Task: estimate the HSE06 ΔSCF on r2SCAN+rVV10 geometries result for a Cl atom (in Cl2HSi; bonded to Si; one of 2 alike) of reacted SiHCl3 (split into Cl2H2OSi (with OH from the slab, with no bond to the surface) and Cl (on Si)) on Si(100)-(2×1) with one OH and one H coadsorbed on each dimer in a non-alternating arrangement along the row (surface concentration Γ = 0.85 nm⁻²) (remark: its lab check passed, but had no case like this; other products may be lower).
Answer: Cl 2p3/2 binding energy (referenced to the vacuum level of the adsorbate-free surface, calibrated to one measured line) 204.65 eV